Simulation summary

When cubic Mg3Sb2P4 (space group P-43m) is calculated with r²SCAN, the V/N is 25.6 Å³/atom.
When tetragonal Ga2PN (space group P-4m2) is calculated with GGA-PBE, the V/N is 16.0 Å³/atom.
When monoclinic lanthanum lutetium oxide (space group P2_1/m) is calculated with MACE-MPA-0 (machine-learned potential), the V/N is 14.6 Å³/atom.
When monoclinic ordered Hf0.5Zr0.5I4 (space group P2) is calculated with PET-MAD-S 1.6+D3(BJ) (machine-learned potential), the V/N is 40.1 Å³/atom.